Computed values

According to HSE06 ΔSCF, an O atom (bonded to 4 Al at 1.86 to 2.18 Å; 4.3 Å from the defect's centre; 3.1 Å into the amorphous Al2O3 from the interface at the Si face (0001) of 4H-SiC) at an O vacancy (charge 0; 5.3 Å into the amorphous Al2O3 from the interface at the C face (000-1) of 4H-SiC) in a stack of Al2O3 on 4H-SiC(0001) (remark: atoms' shifts narrowly missed their lab check; one small model of the interface) has a core-level shift (CLS) of O 1s from its mean binding energy inside the pristine (defect-free) amorphous Al2O3 of -0.38 eV. According to G0W0@ωB97X-D3(BJ)//ωB97X-D3(BJ), gaseous CrS (name: chromium monosulfide) (remark: not checked against measurements; spin-contaminated) has a binding energy of the occupied level numbered 7 from the HOMO, degenerate sets counted once of 9.7 eV, a binding energy of the occupied level numbered 8 from the HOMO, degenerate sets counted once of 9.9 eV, a binding energy of the occupied level numbered 9 from the HOMO, degenerate sets counted once of 10.0 eV, a binding energy of the occupied level numbered 10 from the HOMO, degenerate sets counted once of 18.9 eV and a binding energy of the occupied level numbered 11 from the HOMO, degenerate sets counted once of 19.7 eV. At the r2SCAN meta-GGA level, an In atom (bonded to 5 O; 2.67 Å from the defect) at interstitial H (charge +1; as a hydroxyl; nearest metals Ga at 2.5 Å, In at 2.7 Å, In at 2.8 Å, Ga at 3.1 Å and In at 3.1 Å) in amorphous In-Ga-O with In:Ga = 2:1 (remark: not checked against measurements; a learned potential made the glass; includes a lasting rearrangement of the glass; without the cell's charged background, about 0.2 eV higher per unit of positive charge; with the core hole its sign may differ) shows an initial-state contribution to the In 1s binding energy shift from the average over In atoms in the defect-free film of 0.54 eV and an In 1s binding energy shift in the initial-state approximation, relative to the same atom without the defect of 0.16 eV. According to r²SCAN ΔSCF on r²SCAN+rVV10 geometries, a C atom (in CH3; bonded to 3 H, and to Ir of the surface) of the adsorbed product of the step AlMe2(OiPr) → AlMe(OiPr)* + Me* on bare Ir(111) slab (adsorbed at an areal density of 0.98/nm²) (remark: its lab check passed, but had no case like this; the product may have lower forms) has a C 1s BE (vs. E_F, one-point calibration to experiment) of 282.70 eV. At the r²SCAN+rVV10 on rev-vdW-DF2 geometries level, an ordered monolayer of the amine C4H11N (R-NH2 → RNH2*, R = butyl) on bare Ni(111) (5.5 molecules per nm², 2 per cell) (remark: this kind of calculation missed its lab check; such changes were mostly too negative) shows a work function shift ΔΦ on coating of -3.24 eV. According to DFT (PBEsol), polar o-HfO2 with 6.25% of the cations replaced by Lu and 1.56% of the O sites left vacant as compensation ((111) film, +2% biaxial strain, Hf30Lu2O63 SQS cell, homogeneous polarization switching with polar and spacer layers interchanged) (remark: the same calculation in r2SCAN+rVV10 missed its lab check; another path to the same state is lower; real films switch at far lower fields) has an intrinsic switching field from the maximum slope of the energy path, forward of 16.2 MV/cm and an intrinsic coercive field from the maximum slope of the switching path, backward of 13.9 MV/cm. At the r2SCAN meta-GGA level, Al diffusion along the coincidence interface of Cu(001) with TiN(001) (13:9 surface unit cells, twist angle 33.7°, in-plane strain in TiN of 1.5% and 1.5%) (remark: this method missed its lab check; an idealized interface) shows a relative energy of substitutional Al, referenced to the most stable Al state there of 0.00 eV, a relative energy of the substitutional Al–vacancy pair on Cu sites, referenced to the most stable Al state there of 0.31 eV and a relative stability of the Al interstitial/interstitialcy (energy above the lowest-energy Al state there) of 0.47 eV. According to LAK ΔSCF on r²SCAN geometries, a Ga atom (with a share of the trapped electrons; neighbours O at 1.86, 1.88 and 2.00 Å; nearest metal Zn at 2.44 Å; 4.07 Å from the defect) at interstitial H (charge -1; as a hydroxyl; nearest metals Zn at 2.4 Å, In at 2.7 Å, In at 3.1 Å, Ga at 3.1 Å and Ga at 3.2 Å) in In-Ga-Zn oxide (amorphous, 4:1:1 metal atomic ratio) (remark: not checked against measurements; a learned potential made the glass; it may ionize in a larger cell; metals trap two of the electrons, and in HSE06 such forms are almost never as stable as charge +1; includes a lasting rearrangement of the glass; without the cell's charged background, about 0.2 eV higher per unit of positive charge) has a XPS chemical shift ΔE_b of the Ga 2p level relative to its mean in the defect-free film of -0.93 eV. At the r²SCAN+rVV10 level, a short-circuited V(001)/BaTiO3(001)/V(001) capacitor with a tetragonal P4mm film (17 cation planes thick, ending in BaO, bcc V strained to fit the film, started as one domain, polarity named as it started) (remark: not checked against measurements; the electrode is strained by up to 5.9%; the film split into two opposed domains, so its polarization and field are only means; carriers spilled into the film in r2SCAN+rVV10, so barriers and fields reflect a pinned band edge, not the interface; rough, as the potential in the film isn't linear) shows an out-of-plane electric field in the film (negative when opposite to the polarization) of -0.1 MV/cm. According to DLPNO-CCSD(T)/CBS//B3LYP-D4 plus ωB97M-V/SMD solvation, the aqueous reaction H2O2 + Si(OH)3(OGa(OH)2(H2O)) → Ga(OH)2(OOH)(H2O) + Si(OH)4 (undissociated molecules at 1 mol/L in pure water, no explicit solvent) (remark: checked against only a few measurements) has a reaction free energy at 25 °C of 20.1 kJ/mol. According to HSE06 on r²SCAN geometries, an O atom (bonded to 1 In, 1 Ga and 2 Zn; to 1 In and 2 Zn without the defect; 3.21 Å from the defect) at interstitial H (charge +1; as a hydroxyl; nearest metals Zn at 2.4 Å, Zn at 2.5 Å, Zn at 2.5 Å, In at 2.6 Å and In at 3.0 Å) in amorphous In-Ga-Zn oxide (In:Ga:Zn = 2:1:2) (remark: such values missed their lab check; a learned potential made the glass; includes a lasting rearrangement of the glass) has a ¹⁷O NMR quadrupolar coupling parameter C_Q of 4.04 MHz. At the DFT (PBEsol) level, the band of the Ga-O stretch of O bonded to two Ga and In (mixed with the In-O stretch of O bonded to two Ga and In; one mode per cell) at the reacting site after the step O-GaMe2* + H2O → O-GaMe(OH)* + CH4 (earlier: GaMe3 binds at O-H and loses Me as CH4) on amorphous InGaZnO4 with 6.9 OH per nm² (1.2 nm² cell) (remark: not checked against measurements; one small patch, and a learned potential made the glass; the product may have lower forms) shows an IR intensity per cell from the dynamic dipole normal to the surface of 16 km/mol. At the LAK on r²SCAN geometries level, an In atom (with a share of the trapped electrons; neighbours O at 2.14, 2.15 and 2.20 Å; nearest metal Zn at 2.71 Å; 1.45 Å from the defect) at an O vacancy (charge 0; the missing O was bonded to 1 In and 3 Zn; nearest metals In at 1.5 Å, Zn at 1.9 Å, Zn at 2.2 Å, Zn at 2.9 Å and Zn at 3.3 Å) in amorphous In-Zn-O with In:Zn = 1:1 (remark: such values missed their lab check, which had only other elements; a learned potential made the glass) shows a C_Q (e²qQ/h) of ¹¹⁵In of -293 MHz and an EFG asymmetry parameter η of 0.74. At the HSE06 hybrid DFT level, B on In's site in InAl3As4 (P-43m) (an ordered alloy) shows an only stable charge state of 0.00 e. At the ωB97M-V/SMD//B3LYP-D4 level, the aqueous cleavage of the Si-O bond of Si(OH)3-OC(O)CH3 (a cluster model of deposited SiO2) by acid hydrolysis with H3O⁺ (3 further explicit waters, etchant at 1 mol/L, associative path) (remark: this method missed its lab check; probably too high, as the hydronium must stay beside the bond) shows an electronic complexation energy (reactant complex minus separated reactants) of -43.0 kJ/mol, an electronic energy of the Si–O bond-forming first transition state with respect to the separated reactants of -18.8 kJ/mol, a ΔE_el(separated reactants → intermediate adduct) of -32.1 kJ/mol, an electronic energy of TS2 (Si-O bond cleavage and H transfer) relative to the separated reactants of -24.3 kJ/mol and an E_el(product complex) − E_el(separated reactants) of -55.4 kJ/mol. According to RPBE, aluminum arsenide (F-43m, #216) (uniaxial tension along [111] superimposed on a constant hydrostatic pressure of 4 GPa, other stress components relaxed, stress and strain relative to the hydrostatic state) (remark: not checked against measurements) has an ideal tensile strength (first maximum of the true stress) of 16.8 GPa and a nominal tensile strain at the stress maximum of 20 %. According to HSE06 hybrid DFT, a rhodium atom occupying a hafnium lattice site in ordered Hf0.5Zr0.5O2 (Pc, #7) (polar orthorhombic phase, Hf and Zr in alternate (001) planes, charge -2, spin 1/2, about C1 symmetry, nucleus: O with 2 Zr at 2.14 to 2.22 Å, 1 Rh at 2.15 Å and 1 Hf at 2.22 Å, 2.15 Å from the atom with the most spin) has a ¹⁷O HFC principal value A_ii (lowest in magnitude) of -7.61 MHz, an intermediate-magnitude principal value of the ¹⁷O hyperfine tensor of -7.81 MHz, a largest-magnitude principal value of the ¹⁷O hyperfine tensor of -11.6 MHz and an A_iso^core(¹⁷O) of 0.29 MHz. According to rev-vdW-DF2, the reaction RhCl(CO)2* → RhCl(CO)* + CO* on Si-terminated MnP-type RhSi(011) (axes b < a < c) precovered with 7.6 CH3 per nm² (supercell area of 1.58 nm²) (remark: this method missed its lab check on clean surfaces' barriers; the surface itself rearranges; the layer rearranges into a higher form than its reference, and a lower one may exist; the search may have missed a lower arrangement of the layer; the barrier may be far too high, as the top wasn't joined to the reactant; no saddle, as the path falls straight to the products) has a ΔE_max of the proposed path vs. adsorbed reactant of 0.44 eV. At the HSE06 hybrid DFT level, a germanium-vacancy complex in carbon (Fd-3m, #227) (q = 0, S = 1, approximate D_3d symmetry) shows an integrated spin density summed over all C sites of 2.02 electrons and an integrated spin density summed over all Ge sites of -0.02 electrons. At the rev-vdW-DF2 level, the reaction SiH2F2* → SiH2F* + F* on Si-terminated Mo5Si3(110) (remark: this method missed its lab check; it probably has a faster way to split) shows an activation energy from the adsorbed reactant of 1.38 eV and an E_TS relative to the gas-phase reactant of 0.18 eV. According to LDA on r²SCAN+rVV10 geometries, a free-standing (101) slab of polar orthorhombic (Pca21) HfO2 with 8 cation layers (polar axis along c, 1 O per surface replaced by 2 Cl each, per 36 Å² cell) (remark: not checked against measurements; it may have no barrier to the lower form; only metastable) has a vacuum-level shift on going from the negatively to the positively polarised face of -1.85 eV. According to G₀W₀@r²SCAN + r²SCAN relaxation energies, a phosphorus interstitial defect in ordered Mg0.125Zn0.875Se (F-43m, #216) (atomically ordered alloy) (remark: a lower state may be missing; the guest may have taken a host atom's site; a charge may not be stable; an unsure finite-size correction; the host's gap may be too narrow; not converged with the cell's size; not checked against measurements) has a transition level (3+/1+) above E_v of 0.41 eV. According to optB86b-vdW on r²SCAN geometries, Ge migration by the vacancy mechanism in Ti2AlC (P63/mmc) (on Al's site, paired with a vacancy of Al) (remark: the same calculation in r2SCAN missed its lab check) has an E_a for diffusion at constant c_v of 0.72 eV. According to rev-vdW-DF2, an ordered monolayer of the amine C4H11N (R-NH2 → RNH2*, R = butyl) on bare (010) facet of the β polymorph of Ga2O3 (1.46 × 10¹⁴ molecules/cm², 1 per cell) (remark: not checked against measurements; the uncoated surface has a lower, rebuilt form) has an energy of reaction per attached molecule starting from the unfunctionalised substrate and the gas (negative if downhill) of -2.26 eV and a ΔE_rxn per unit area (vs uncoated surface + gas, negative if exothermic) of -3.3 eV/nm².